First-principles data

TiBi$_{2}$AlO$_{6}$ (space group R$\bar{3}$), (11$\bar{2}$0) face, film 5.5 angstroms in thickness by DFT (LDA) (remark: doubtful: it includes the strain energy of another functional's geometry) -> surface energy 0.71 J/m2
WAlN2 (space group P3m1), (11-20) surface, 4.5 Å film by DFT-r2SCAN -> DOS within ~0.2 eV of E<sub>F</sub> 0.225 states/eV per atom
Ru<sub>2</sub>MoNb (space group P4/mmm), Mn<sub>Nb</sub>, 1 out of 8 by DFT-PBEsol -> DOS within ~0.4 eV of E<sub>F</sub> 0.998 states/eV per atom
Sn<sub>3</sub>ZrO<sub>8</sub> (space group Fmm2) by SevenNet-l3i5 (machine-learned potential) -> formation energy per atom -1.72 eV atom⁻¹
InGaAlN3 (space group P3m1) by vdW-DF2 -> theoretical direct gap E<sub>g</sub>,dir 1.055 eV
SiSn (space group P3m1), P substituting for Si (next to 1 Si and 3 Sn), 1 in 12 by DFT-PBEsol -> DOS within ~0.4 eV of E<sub>F</sub> 0.243 states/eV per atom
Ca2Sn (space group Pnma), (001) surface, 4.8 Å film by DFT-r2SCAN (remark: doubtful: it includes the strain energy of another functional's geometry) -> surface energy 0.88 J/m2
α-TiCl<sub>3</sub>, atomically thin sheet, layer count 3 by DFT (LDA) -> vacuum work function 5.39 eV
ordered Sr<sub>0.375</sub>Ca<sub>0.625</sub> (space group I4/mmm) by r2SCAN+D3(BJ) -> atomic volume 46.9 Å³ per atom
Ba4F4ICl3 (space group I4mm) by DFT-PBE (remark: doubtful: it includes the strain energy of another functional's geometry) -> mixing energy relative to BaFI and BaFCl in the P4/nmm structure 25.69 meV/atom
Mn3Ir (space group P63/mmc) by DFT (LDA) -> theoretical VBM–CBM gap 0.00 eV [expt.: Mn3Ir (L12 (AuCu3 type), Pm-3m): band gap 0 eV (metallic, no gap)]
ordered MgS<sub>0.5</sub>Se<sub>0.5</sub> (space group R3m), Cl<sub>Se</sub> (site 1 of 2), 1 out of 8 by optB86b-vdW (remark: doubtful: it includes the strain energy of another functional's geometry) -> energy of substitution 1.11 eV